Simulation summary

According to HSE06 ΔSCF on r²SCAN+rVV10 geometries, an F atom (bonded to As of the surface) of reacted SF6 (split into F3S (with no bond to the surface), F (on In), F (on As) and F (on Ga)) on bare In0.5Ga0.5As(110) (coverage 0.69 per nm²) (remark: not checked against measurements; the alloy is an ordered stand-in; other products may be lower) has a core-level F 1s binding-energy shift (relative to F bonded to S in gaseous SF6) of -5.65 eV.
According to PBEsol ΔSCF on r²SCAN+rVV10 geometries, an F atom (bonded to Si; the higher in binding energy of 2 such) of intact adsorbed SiF4 on bare β-Si3N4(0001) (coverage 0.67 per nm²) (remark: not checked against measurements; the surface is metastable, as it has a lower form; partly dissociated, with a bond stretched by over 18%; at best metastable, as a reacted form is lower) has a core-level F 1s binding-energy shift (relative to F bonded to Si in gaseous SiF4) of -1.26 eV.
According to RPBE ΔSCF on r²SCAN+rVV10 geometries, an F atom (bonded to C, and to Ta of the surface) of intact adsorbed CHF3 on distorted form of the adsorbate-free c-TaN(100) surface (surface concentration Γ = 0.65 nm⁻²) (remark: not checked against measurements; the thin slab distorts; the surface is metastable, as it has a lower form; the slab is probably too thin, so it may be 0.4 eV off) has a core-level F 1s binding-energy shift (relative to F bonded to C in gaseous CHF3, after adding the adsorbate-free surface's work function) of -2.23 eV.
At the PBEsol ΔSCF on r²SCAN geometries level, a Nb–F defect pair (Nb_Mo–F_S) in molybdenite (molybdenum disulphide) (P63/mmc, #194) (2H polytype, at the measured lattice, charge 0, atom: F with 2 Mo at 2.21 Å, 1 Nb at 2.22 Å and 1 S at 2.82 Å, part of the defect) (remark: such values missed their lab check, which had only other elements) shows a core-level F 1s binding-energy shift (relative to F on S's site at charge -1) of 2.17 eV.
According to PBEsol ΔSCF on r²SCAN+rVV10 geometries, an F atom (bonded to Hf of the surface) of reacted HF (split into F (on Hf) and H (on O)) on hydroxylated monoclinic HfO2(001), with 7.6 bridging OH per nm² (coverage 0.95 per nm²) (remark: not checked against measurements; other products may be lower) has a core-level F 1s binding-energy shift (relative to F bonded to H in gaseous HF) of -5.26 eV.
According to PBEsol ΔSCF on r²SCAN+rVV10 geometries, an F atom (in F4W; bonded to W; one of 2 alike) of the adsorbed product of the step WF5* → WF4* + F* (earlier: WF6 dissociates at its bond to F) on bare monoclinic ZrO2(-111) (coverage 0.75 per nm²) (remark: not checked against measurements; the product may have lower forms) has a core-level F 1s binding-energy shift (relative to F bonded to W in gaseous WF6) of -2.70 eV.
According to r²SCAN ΔSCF on r²SCAN+rVV10 geometries, an F atom (bonded to C of the surface) of reacted F2 (split into CH3F (with CH3 from the slab, with no bond to the surface) and F (on Si)) on Si(111), with one CH3 on each top Si atom (coverage 0.87 per nm²) (remark: not checked against measurements; other products may be lower) has a core-level F 1s binding-energy shift (relative to F bonded to F in gaseous F2) of -5.57 eV, an initial-state part of the F 1s shift (relative to F bonded to F in gaseous F2) of -3.75 eV and a final-state (screening) part of the F 1s shift (relative to F bonded to F in gaseous F2) of -1.82 eV.
According to HSE06 ΔSCF on r²SCAN+rVV10 geometries, an F atom (bonded to Ti of the surface; F-surface Ti 1.75 Å) of reacted XeF2 (split into Xe (with no bond to the surface) and 2 × F (on Ti)) on clean anatase-TiO2(101) slab (surface concentration Γ = 0.86 nm⁻²) (remark: not checked against measurements; other products may be lower) has a core-level F 1s binding-energy shift (relative to F bonded to Xe in gaseous XeF2) of -1.50 eV.
According to PBEsol ΔSCF on r²SCAN+rVV10 geometries, an F atom (bonded to C; F-C 1.38 Å; one of 3 alike) of intact adsorbed hexafluoroacetylacetone (enol) on bare Mo(110) slab (surface concentration Γ = 0.89 nm⁻²) (remark: not checked against measurements) has a core-level F 1s binding-energy shift (relative to F bonded to C in gaseous Hhfac, a mean over 3 such atoms, after adding the adsorbate-free surface's work function) of -2.32 eV.
According to r²SCAN ΔSCF on r²SCAN+rVV10 geometries, an F atom (bonded to Cl, and to Mg of the surface; one of 2 alike) of intact adsorbed ClF3 on clean MgO(100) surface (surface concentration Γ = 0.71 nm⁻²) (remark: not checked against measurements; at best metastable, as a reacted form is lower; less sure, as electrons probably drifted into a level that the hole pulls down) has a core-level F 1s binding-energy shift (relative to F bonded to Cl in gaseous ClF3, F-Cl 1.71 Å) of -3.33 eV and a final-state (screening) part of the F 1s shift (relative to F bonded to Cl in gaseous ClF3, F-Cl 1.71 Å) of -2.00 eV.
According to r²SCAN ΔSCF on r²SCAN+rVV10 geometries, an F atom (bonded to C; one of 4 alike) of intact adsorbed hexafluorobutadiene on clean TiN(100) surface (surface concentration Γ = 0.86 nm⁻²) (remark: not checked against measurements; partly dissociated, with a bond stretched by over 18%; at best metastable, as a reacted form is lower) has a core-level F 1s binding-energy shift (relative to F bonded to C in gaseous C4F6, a mean over 4 such atoms, after adding the adsorbate-free surface's work function) of -4.63 eV, an initial-state part of the F 1s shift (relative to F bonded to C in gaseous C4F6, a mean over 4 such atoms, after adding the adsorbate-free surface's work function) of -2.23 eV and a final-state (screening) part of the F 1s shift (relative to F bonded to C in gaseous C4F6, a mean over 4 such atoms, after adding the adsorbate-free surface's work function) of -2.40 eV.
According to r²SCAN ΔSCF on r²SCAN+rVV10 geometries, an F atom (bonded to In of the surface; accepting 2 H bonds from O) of reacted HF (split into F (on In) and H (on O)) on hydroxylated bixbyite In2O3(111), with 3.4 bridging OH per nm² (coverage 0.56 per nm²) (remark: not checked against measurements; other products may be lower) has a core-level F 1s binding-energy shift (relative to F bonded to H in gaseous HF) of -6.49 eV, an initial-state part of the F 1s shift (relative to F bonded to H in gaseous HF) of -2.77 eV and a final-state (screening) part of the F 1s shift (relative to F bonded to H in gaseous HF) of -3.72 eV.